Simulation summary

Compound; Symmetry; Theory; Enthalpy of formation [eV atom⁻¹]
orthorhombic Y3Al4; Immm; DFT-r2SCAN; -0.5
orthorhombic LaVO3; -; r2SCAN+U; -3.3
tetragonal Na3Sn5; I4/mmm; DFT-r2SCAN; -0.1
orthorhombic TaRh2; Pnma; DFT-r2SCAN; -0.6